First-principles data

## bare Mo(110) versus amorphous Si3N4 with surface densities of 4.3 nm⁻² NH2 and 4.3 nm⁻² NH, initial uptake of Mo(CO)6 after the inhibitor pyridine (100 Pa; a layer with a one-molecule gap in each cell wherever it stays), gas-phase precursor at a pressure of 10 Pa
transition-state theory on optB88-vdW//r²SCAN+rVV10 (no better than guessing on published processes) results
remark: r2SCAN+rVV10 missed its lab check on sticking probabilities; first steps on ideal surfaces, not a film's selectivity; one patch of a glass that a learned potential made; the slab has a lower form; this approach missed its lab check on selectivity; uptake on Mo(110) is rough
log10 of the uptake rate on Mo(110) over that on Si3N4 (150 °C): 7.3
log10 of the uptake rate on Mo(110) over that on Si3N4 (250 °C): 5.6
log10 of the uptake rate on Mo(110) over that on Si3N4 (350 °C): 4.2